formula & symmetry & case & functional & result \\
\hline
L12 MnPt₃ & - & (311) surface, 3.5 Å film & SevenNet-0 (machine-learned potential) & surface energy γ 1.79 J/m^2 \\
Mg₃HfAu₄ & No. 123 & (110) surface, 11.4 Å film & HISS & electronic density of states near the Fermi level (within about 0.2 eV) 0.373 states/eV per atom \\